DFT results

SrMnPdGe2 (I-4m2)
functional: r2SCAN
remark: metallic, and in good metals electrons carry most of the heat
Pugh's ratio B/G: 1.68
longitudinal wave velocity: 4.60 km/s
vt: 2.65 km/s
average elastic wave velocity vm: 2.94 km/s
Debye characteristic temperature: 324 K
amorphous limit of the lattice thermal conductivity: 0.75 W/(m K)

Zr3PdPt2Zn2Al (Amm2)
functional: r2SCAN
number of 3d electrons per zinc atom in filled states: 9.9
occupied Zn 3d band centre relative to EF: -7.27 eV
number of 3p electrons per aluminum atom in filled states: 2.5
occupied Al 3p band centre relative to EF: -3.06 eV

Pb2Bi2S5 (P-3m1)
functional: r²SCAN+rVV10 shifted to the HSE06 gap
refractive index extrapolated to infinite wavelength: 3.63
high-frequency dielectric constant: 13.2
real part of the complex refractive index at 589 nm: 4.40
optical birefringence (λ → ∞): 0.123
birefringence value (Δn) at λ = 589 nm: 0.141
direct absorption edge (α = 1 μm⁻¹): 1.57 eV

BaRhAs (#198)
functional: r²SCAN+rVV10
dNN(Rh–As): 2.39 Å
dNN(Ba–Rh): 3.13 Å

Mg8Ir2In (#12)
functional: r2SCAN
number of 5d electrons per iridium atom in filled states: 8.9
occupied Ir 5d band centre relative to EF: -2.19 eV
number of 5s electrons per indium atom in filled states: 1.7
occupied In 5s band centre relative to EF: -5.48 eV
number of 5p electrons per indium atom in filled states: 3.6
occupied In 5p band centre relative to EF: -2.14 eV

Y6Ni2S (#14)
functional: r2SCAN
μ_0M_s: 0.067 T
spin polarisation at the Fermi level: 11 %

Ho2SiO4Se (#57)
functional: r2SCAN
number of 4p electrons per selenium atom in filled states: 4.8
band center ε_4p − E_VBM of occupied Se states: -1.85 eV

K2NaAgF4 (P2/m)
functional: r2SCAN
conduction-band effective mass along b: 0.58 mₑ
me* (12° from [001]): 0.63 mₑ
electron effective mass at 12° from the normal to the bc plane: 0.64 mₑ

FrZr2S4 (#10)
functional: r²SCAN+rVV10
dNN(Zr–S): 2.57 Å
dNN(Fr–S): 3.48 Å

WPt2Zn (#123)
functional: r2SCAN
spectral reflectance R(λ) at 450 nm: 51 %
spectral reflectance R(λ) at 550 nm: 54 %
spectral reflectance R(λ) at 633 nm: 60 %
spectral reflectance R(λ) at 650 nm: 61 %

Ni12ZnGe3 (P4/mmm)
functional: r2SCAN
maximum ρλ over the transport axes: 31.5 ×10⁻¹⁶ Ω m²
degree of spin polarization of the current: 19 %

Cs2IrOCl5 (#63)
functional: r²SCAN+rVV10
Pugh's ratio B/G: 2.11
longitudinal wave velocity: 2.68 km/s
vt: 1.45 km/s
average elastic wave velocity vm: 1.61 km/s
Debye characteristic temperature: 159 K
amorphous limit of the lattice thermal conductivity: 0.34 W/(m K)

Zr2TaZn (#123)
functional: r2SCAN
remark: elastically unstable
ρ: 9.14 g cm⁻³

Sr4IrGa (#15)
functional: r2SCAN
maximum ρλ over the transport axes: 73.4 ×10⁻¹⁶ Ω m²

cobalt metavanadate (CoV2O6) (#14)
functional: r²SCAN+U
splitting between the top valence band and the next same-spin band: 0.00 eV

MoCrRh4 (#38)
functional: r2SCAN
total magnetic moment per atom: 0.00 μ_B/atom

C22H18Ag4N4O8 (#2)
functional: r²SCAN+rVV10
second-order elastic constant C24: 25.3 GPa
second-order elastic constant C25: 2.4 GPa
second-order elastic constant C26: -5.7 GPa
second-order elastic constant C34: 12.2 GPa
second-order elastic constant C35: 1.6 GPa
second-order elastic constant C36: -1.3 GPa

Li3RuCl8 (C222)
functional: HSE06
theoretical minimum direct band gap: 0.90 eV

Ba3Al2Si3 (Cmcm)
functional: r2SCAN
ε″ (interband, 0.5 eV): 17
ε″ (interband, 0.75 eV): 9.8
ε″ (interband, 1 eV): 13
ε″ (interband, 1.25 eV): 16
ε″ (interband, 1.5 eV): 15
ε″ (interband, 2 eV): 18

Ba2Pt3AuGa4 (P-4m2)
functional: r2SCAN
average atomic basin volume of barium from Bader analysis: 24.2 Å³
average atomic basin volume of platinum from Bader analysis: 26.5 Å³
average atomic basin volume of gold from Bader analysis: 24.0 Å³
average atomic basin volume of gallium from Bader analysis: 15.6 Å³

C10H12N2O5S (#4)
functional: r²SCAN+rVV10 shifted to the HSE06 gap
refractive index extrapolated to infinite wavelength: 1.69
high-frequency dielectric constant: 2.86
real part of the complex refractive index at 589 nm: 1.72
optical birefringence (λ → ∞): 0.127
birefringence value (Δn) at λ = 589 nm: 0.143
νd: 31

CaCuGe2 (#63)
functional: r2SCAN
N_3d(EF) of Ca in states/(eV·Ca atom): 0.23
N_3d(EF) of Cu in states/(eV·Cu atom): 0.11
N_4s(EF) of Ge in states/(eV·Ge atom): 0.042
N_4p(EF) of Ge in states/(eV·Ge atom): 0.29

Sc2CrSbO8 (#65)
functional: r²SCAN+U
formation energy: -2.58 eV atom⁻¹

Na2AgAs (#63)
functional: HSE06
theoretical minimum direct band gap: 1.25 eV
theoretical band-gap energy (incl. SOC): 1.23 eV

Hg-1223 (Hg-1223)
functional: r²SCAN+U
number of 2p electrons per oxygen atom in filled states: 5.3
band center ε_2p − E_VBM of occupied O states: -2.71 eV

CaBiInBr6 (#163)
functional: r²SCAN+rVV10 shifted to the HSE06 gap
direct absorption edge (α = 1 μm⁻¹): 3.12 eV
theoretical offset of the absorption onset above the band gap: 0.08 eV
direct absorption edge (α = 10 μm⁻¹): 3.28 eV
589 nm absorption coefficient due to k-conserving transitions: 0.00 per μm
ideal solar cell efficiency for a 0.5 μm thick absorber with direct absorption only: 3.2 %

Mg5In4Sn (#123)
functional: r2SCAN
real part ε1 of the complex permittivity for 633 nm light: -28
imaginary relative permittivity (2nk) at 633 nm: 39

La2PdZn (P21/m)
functional: r2SCAN
spectral extent of optical hyperbolicity: 0.00 eV
mean imaginary dielectric constant ε₂ due to interband transitions at wavelengths of 800 to 2500 nm: 44

NiAlSi (#166)
functional: r2SCAN
C_abs/V of a small sphere in water (400–700 nm): 16 μm²/μm³
C_abs/V of a small sphere in water (700–1350 nm): 7.2 μm²/μm³

MgAg8 (#139)
functional: r2SCAN
unscreened Drude plasma energy: 8.22 eV
ħω of the lowest plasmon: 7.18 eV
LSPR quality factor −ε′/ε″ (λ = 633 nm): 10
solar absorptance at zero transmittance: 8 %
visible light transmission (VLT) through a 10 nm film: 56 %
spectral extent of optical hyperbolicity: 0.00 eV

BaAuAl3 (#63)
functional: r2SCAN
N_5d(EF) of Ba in states/(eV·Ba atom): 0.47
N_5d(EF) of Au in states/(eV·Au atom): 0.078
N_3p(EF) of Al in states/(eV·Al atom): 0.31

HgSe (P63/m)
functional: HSE06
theoretical band-gap energy: 0.28 eV
lab value: HgSe (F-43m): band gap 0.0 eV (zero-gap material)